First-principles data

Compound & Space group & Method & Result \\
\hline
C$_{22}$H$_{18}$Br$_4$O$_4$ & C2/m & HSE06 & calculated least direct gap 0.72 eV; calculated band gap with spin-orbit coupling 0.71 eV \\
C14H13BrO3 & P-1 & r2SCAN+rVV10 & energy of formation -0.19 eV per atom \\